When Cu2Sn3Cl8 (C2/m, No. 12) is calculated with r²SCAN+rVV10, the nearest neighbours (Cu–Cl) is 2.26 Å and the nearest neighbours (Sn–Cl) is 2.81 Å.